When a free-standing (111) film of 6 cation layers cut from polar orthorhombic (Pca21) Hf0.5Zr0.5O2 (polar axis c, Hf and Zr in alternate planes, 1×2 cell, with 2 × (OH⁻ added on the positive face and H⁺ added on the negative face), doped with 1 Si for Hf per 91 Å² cell, dopants in the outermost cation layer at the polarization's positive face) is calculated with r²SCAN+rVV10 (remark: this method missed its lab check; includes a lasting rearrangement of the host), the segregation energy from the film's middle (negative if favorable) is -1.589 eV per Si. When a freestanding HfO₂ membrane with (101) faces and 6 cation layers, derived from the tetragonal P42/nmc polymorph (indexed on a 3.6 × 3.6 × 5.2 Å cell, with 2 H2O taken up on each face, doped with 1 Si for Hf per 45 Å² cell, dopants in the second cation layer at the face with the lower vacuum level before doping) is calculated with one-shot HSE06 on r²SCAN+rVV10 orbitals and geometries (remark: the same calculation in r2SCAN+rVV10 missed its lab check), the segregation energy from the film's middle (negative if favorable) is -0.548 eV per Si.